Q: What does BEEF-vdW on rev-vdW-DF2 geometries give for an ordered monolayer of the carboxylic acid C13H10O2 (R-COOH → RCOO* + ½ H2, R = biphenyl-4-yl) on (111) face of bare platinum (remark: this kind of calculation missed its lab check)?
A: The most stable coverage by energy per molecule (among 3.75, 4.28 and 5) is 4.28 molecules/nm².

Q: What does r2SCAN ΔSCF give for an O atom (of a hydroxyl; neighbours Zn at 2.09 Å (which has 4 O), In at 2.16 Å (6 O), In at 2.32 Å (5 O); H at 0.995 Å; 1.0 Å from the defect) at interstitial H (charge +1; as a hydroxyl; nearest metals Zn at 2.5 Å, Zn at 2.5 Å, In at 2.7 Å, In at 2.7 Å and In at 2.7 Å) in amorphous InGaZnO_x (In/Ga/Zn molar ratio 1/1/2) (remark: a learned potential made the glass; includes a lasting rearrangement of the glass; without the cell's charged background, about 0.2 eV higher per unit of positive charge)?
A: The ΔE_B(O 1s) with respect to the pristine-film O average is 1.13 eV.

Q: What does r2SCAN+rVV10 give for a gain peak (mostly the symmetric C-H stretch of CH3 bonded to N; the higher in wavenumber of 2 such) in the infrared difference spectrum (after less before, reacting groups only, field normal to the surface, 20 cm-1 line width) of the step Hf(NEtMe)4 → Hf(NEtMe)3* + NEtMe* on bare Ge(100), with buckled dimers (p(2×2)) (1.3 nm² cell) (remark: not checked against measurements; the product may have lower forms)?
A: The IR intensity gained per cell (single-line equivalent at equal height) is 28 km/mol.

Q: What does HSE06 on r2SCAN geometries give for an O atom (bonded to 1 In, 1 Ga and 1 Zn; 3.89 Å from the defect) at interstitial H (charge -1; as H on metal; nearest metals Ga at 1.8 Å, In at 1.9 Å, Zn at 3.0 Å, In at 3.4 Å and In at 3.4 Å) in amorphous In-Ga-Zn oxide (In:Ga:Zn = 3:1:1) (remark: such values missed their lab check; a learned potential made the glass; usually not the lowest form at this charge)?
A: The ¹⁷O NMR quadrupolar coupling parameter C_Q is 5.43 MHz.

Q: What does HSE06 on r2SCAN geometries give for a Ga atom (bonded to 5 O; 2.58 Å from the defect) at interstitial H (charge -1; as a hydroxyl; nearest metals Ga at 2.6 Å, Ga at 2.6 Å, Ga at 2.7 Å, Ga at 2.8 Å and Ga at 3.0 Å) in amorphous In-Ga oxide (In:Ga = 1:5) (remark: such values missed their lab check; a learned potential made the glass; metals trap two of the electrons, and in HSE06 such forms are almost never as stable as charge +1; includes a lasting rearrangement of the glass)?
A: The C_Q (e²qQ/h) of ⁷¹Ga is 16.3 MHz.

Task: estimate the r2SCAN+rVV10 result for a gain peak (mostly the Mo-N stretch of N bonded to Mo and Si) in the infrared difference spectrum (after less before, reacting groups only, field normal to the surface, 20 cm-1 line width) of the step N-MoF5* + NH3 → N-MoF4(NH2)* + HF (earlier: MoF6 binds at N-H and loses F as HF; one surface proton had also moved) on β-Si3N4(0001) with 6.0 NH2 and 6.0 NH per nm² (1.5 nm² cell) (remark: such values missed their lab check in r2SCAN+rVV10; the product may have lower forms).
Answer: harmonic frequency 1089 1/cm

Task: estimate the r2SCAN+rVV10//rev-vdW-DF2 result for the reaction Al(CH3CH(CH2)CH3)3Cl* → Al(CH3CH(CH2)CH3)2Cl* + CH3CH(CH2)CH3* on Al/Cu-terminated η2-CuAl(001) (axes b < c < a) (remark: this method puts whole depositions too far uphill).
Answer: energy of reaction with all species adsorbed separately -0.77 eV

Q: What does r2SCAN+rVV10 give for the ligand transfer F* + Al(C2H5)3 → C2H5* + AlF(C2H5)2, which hands C2H5 to a top Si atom (originally bonded to 3 O and 1 F) on amorphous SiO2 surface with an F coverage of 4.1 nm⁻² (1.45 nm² slab cell) (remark: one patch of a glass that a learned potential made; the surface is metastable, as it has a lower form)?
A: The ZPE correction to the activation energy from the adsorbed state is 0.01 eV, the ΔZPE of the transition state relative to the separated reactants is 0.03 eV, the zero-point correction to the adsorption energy before reaction is 0.03 eV and the ΔZPE of reaction (separated reactants → separated products) is 0.03 eV.

Q: What does HSE06+D3(BJ) give for an S vacancy near the a-HfO2/monolayer-MoS2 interface (1.5 Å into the monolayer MoS2 from interface 2, total charge 0, reaction: the S vacancy + H2 → 2 H on its cations) (remark: one path at one site in one model; not checked against measurements)?
A: The reaction energy is -0.49 eV.

Task: estimate the HSE06 result for Ti on the Si site neighboring O at an interstitial site in 4H-SiC (4H polytype, charge +1, spin 1/2, on the quasi-cubic site of Si, about Cs symmetry, nucleus: Ti with 1 O at 1.93 Å and 5 C at 1.97 to 2.83 Å, part of the defect, 2.35 Å from the atom with the most spin) (remark: transition-metal guests' couplings missed their lab check; the orbital term is left out, and may be large).
Answer: A_dip(⁴⁷Ti) (A∥ = A_iso + 2A_dip) 2.48 MHz

Task: estimate the r²SCAN result for an O atom (bonded to 1 In and 2 Ga; 2.96 Å from the defect) at an O vacancy holding one H (charge +1; as H on metal; the missing O was bonded to 1 In and 3 Ga; nearest metals Ga at 1.9 Å, Ga at 1.9 Å, Ga at 2.2 Å, In at 2.3 Å and Ga at 3.4 Å) in amorphous ternary oxide containing indium and gallium in a mole ratio of 1 to 2 (remark: such values missed their lab check; a learned potential made the glass; the sign means little, as η is near 1).
Answer: ¹⁷O NMR quadrupolar coupling parameter C_Q 4.57 MHz and asymmetry parameter η of the electric field gradient tensor 0.90

Q: What does DD-PBE0 on HSE06 geometries give for Zr on Al's site next to a vacancy of N in wurtzite AlN (P63mc) (charge +1, spin 1/2, about Cs symmetry, nucleus: Al with 4 N at 1.89 to 1.90 Å, 3.19 Å from the atom with the most spin)?
A: The e²qQ/h of ²⁷Al is 1.22 MHz and the site spin magnetisation (Voronoi-cell integration) is 0.033 electrons.

Task: estimate the HSE06 result for an O vacancy with added N near the interface of amorphous HfO2 on amorphous In3GaZn2O8 (6.4 Å into the amorphous In3GaZn2O8 from interface 1) (remark: one site in one model; the defect moves or rebonds away from this site; its depth differs with its charge).
Answer: total spin magnetic moment (q = +5) 0.00 μB, shortest bond length of the N atom, to O, charge state +5 1.210 angstrom and partial charge of the nitrogen atom from intrinsic atomic orbitals, charge state +5 0.30 e

Q: What does rev-vdW-DF2 give for SiH2I2 adsorbed on Si-terminated tetragonal MoSi2(112) precovered with 8.1 Cl per nm² (1.24 nm² cell) (remark: the surface itself rearranges; the layer has a lower arrangement that the search missed; may include a further rebuilding of the surface)?
A: The net charge of the adsorbed species by Bader analysis is 0.04 e, the ΔΦ (after minus before adsorption) is 0.07 eV and the top harmonic vibrational frequency of the adsorbed species is 2193 1/cm.

Q: What does HSE06 + a hydrogenic model with r2SCAN's band mass give for K at an interstitial site in In4AsP3 (P-43m, no. 215) (alloy with ordered site occupancies) (remark: a lower state may be missing; this method missed its lab check)?
A: The (+/0) charge transition level above the VBM is 1.15 eV and the donor ionization energy (+/0) is 0.00 eV.

Q: What does RPBE ΔSCF on r2SCAN+rVV10 geometries give for a surface Cu atom (bonded to 7 Cu, and to N of the adsorbate; 0.1 Å above the adsorbate-free surface's top heavy atom; one of 2 alike) beside the adsorbed product of the step SiMe3(NMe2) → SiMe3* + NMe2* on bare Cu(110) (coverage 0.93 per nm²) (remark: its lab check passed, but had no case like this; the product may have lower forms)?
A: The Cu 2p3/2 core-level binding energy relative to E_F (calibrated against one experimental peak) is 932.33 eV and the Cu 2p3/2 relative binding energy (substrate line set to zero) is -0.48 eV.